Zr5Sn4 (P63/mcm), neutral Zr vacancy, site 6g at 0.28 0 0.25, Zr-rich by DFT (r2SCAN) -> unrelaxed defect formation energy 2.85 eV, change in net magnetic moment 0.0 Bohr magnetons
Zr₂Pt₂GaSb (zirconium platinum gallium antimonide) (No. 122), Se-for-Sb substitution, at the allowed chemical potentials that minimize its formation energy by r2SCAN with HSE06 band edges -> ΔH_f (E_F = E_VBM + E_g/2) 1.30 eV
(011) alpha-CuNb₂O₆ surface, outermost layer O, subsurface O and O by DFT (r2SCAN) -> out-of-plane displacement of outer oxygen atoms (positive away from the slab centre) -0.05 Å
PdSeO3 (P21/m) by r2SCAN+rVV10 -> monolayer thickness excluding van der Waals radii 4.00 Å, bulk interlayer spacing 6.07 Å, nearest atom-pair distance across the interlayer gap 2.90 Å